harmonic transition-state theory on optB88-vdW//rev-vdW-DF2 run on the reaction AlCpCl2* → AlCl2* + (Cp)* on Al-terminated γ-TiAl(110) (remark: the same calculation in rev-vdW-DF2 missed its lab check on barriers) finished: decadic logarithm of the forward rate coefficient in s⁻¹ at 200 °C = 8.9, decadic logarithm of the forward rate coefficient in s⁻¹ at 300 °C = 9.6, decadic logarithm of the forward rate coefficient in s⁻¹ at 400 °C = 10.1, log10 of the reverse reaction rate per site in s⁻¹ at unit coverages and 300 °C = 10.0, log10 γ at 300 °C, γ = reaction probability per gas-surface collision = 0.0
harmonic transition-state theory on optB88-vdW//rev-vdW-DF2 run on the reaction CHCHCHCHC* → CCHCHCHC* + H* on Ru(10-11) (remark: the same calculation in rev-vdW-DF2 missed its lab check on barriers) finished: decadic logarithm of the forward rate coefficient in s⁻¹ at 200 °C = 10.3, decadic logarithm of the forward rate coefficient in s⁻¹ at 300 °C = 10.9, decadic logarithm of the forward rate coefficient in s⁻¹ at 400 °C = 11.3, log10 of the reverse reaction rate per site in s⁻¹ at unit coverages and 300 °C = 7.4
harmonic transition-state theory on r²SCAN+rVV10//rev-vdW-DF2 run on elementary step TiCl* → Ti* + Cl* on C49-TiSi₂(021) with Si termination (cell axes a < c < b) (remark: the same calculation in rev-vdW-DF2 missed its lab check on barriers; the surface itself rearranges) finished: decadic logarithm of the forward rate coefficient in s⁻¹ at 200 °C = -2.4, decadic logarithm of the forward rate coefficient in s⁻¹ at 300 °C = 0.1, decadic logarithm of the forward rate coefficient in s⁻¹ at 400 °C = 1.9, log10 of the reverse reaction rate per site in s⁻¹ at unit coverages and 300 °C = 6.7
harmonic transition-state theory on optB88-vdW//rev-vdW-DF2 run on the reaction Rh(acac)(CO)2* → Rh(CO)2* + acac* on Rh(111) precovered with 5.1 O per nm², 1.57 nm² cell, acac: acetylacetonate (remark: the same calculation in rev-vdW-DF2 missed its lab check on clean surfaces' barriers; the barrier may be too high, as the path starts above the reactants' lowest state; may be too fast, as any rise to the separated fragments isn't counted) finished: decadic logarithm of the forward rate coefficient in s⁻¹ at 200 °C = -0.3, decadic logarithm of the forward rate coefficient in s⁻¹ at 300 °C = 2.2, decadic logarithm of the forward rate coefficient in s⁻¹ at 400 °C = 4.0, log₁₀ of the reaction probability per gas-surface collision at 300 °C, without blocking by the layer = 0.0
harmonic transition-state theory on RPBE//rev-vdW-DF2 run on reaction MoO2(acac)2* → MoO2(acac)* + acac* on Mo(110) precovered with 9.1 H per nm², 1.75 nm² cell, acac: acetylacetonate (remark: the barrier may be too high, as the path starts above the reactants' lowest state; the path may rise further; only an estimate, as no saddle converged; may be too fast, as any rise to the separated fragments isn't counted) finished: decadic logarithm of the forward rate coefficient in s⁻¹ at 200 °C = -2.3, decadic logarithm of the forward rate coefficient in s⁻¹ at 300 °C = 0.4, decadic logarithm of the forward rate coefficient in s⁻¹ at 400 °C = 2.3, log₁₀ of the reaction probability per gas-surface collision at 300 °C, without blocking by the layer = -2.1
harmonic transition-state theory on rev-vdW-DF2 run on dissociation of adsorbed BN into adsorbed B and N on Si-terminated tetragonal MoSi₂(112) (remark: this method missed its lab check on barriers; the surface itself rearranges) finished: decadic logarithm of the forward rate coefficient in s⁻¹ at 200 °C = -1.1, decadic logarithm of the forward rate coefficient in s⁻¹ at 300 °C = 1.4, decadic logarithm of the forward rate coefficient in s⁻¹ at 400 °C = 3.1
harmonic transition-state theory on optB88-vdW//rev-vdW-DF2 run on splitting of an adsorbed CF species into atomic C and atomic F, both adsorbed on Ir(211) (remark: the same calculation in rev-vdW-DF2 missed its lab check on barriers) finished: decadic logarithm of the forward rate coefficient in s⁻¹ at 200 °C = 2.2, decadic logarithm of the forward rate coefficient in s⁻¹ at 300 °C = 4.1, decadic logarithm of the forward rate coefficient in s⁻¹ at 400 °C = 5.5, log10 of the reverse reaction rate per site in s⁻¹ at unit coverages and 300 °C = 1.9
harmonic transition-state theory on rev-vdW-DF2 run on elementary step CH₃NH₂* → CH₃NH* + H* at the Al/Co-terminated (110) surface of CoAl (remark: this method missed its lab check on barriers) finished: decadic logarithm of the forward rate coefficient in s⁻¹ at 200 °C = 4.9, decadic logarithm of the forward rate coefficient in s⁻¹ at 300 °C = 6.3, decadic logarithm of the forward rate coefficient in s⁻¹ at 400 °C = 7.3, log10 of the reverse reaction rate per site in s⁻¹ at unit coverages and 300 °C = 1.9, log10 γ at 300 °C, γ = reaction probability per gas-surface collision = -1.5